DFT results

| Formula | Space group | Theory | Hf–N nearest-neighbor distance [angstrom] | Mn–N nearest-neighbor distance [angstrom] |
|---|---|---|---|---|
| tetragonal HfMnN2 | I4_1/amd, no. 141 | r²SCAN | 2.19 | 2.19 |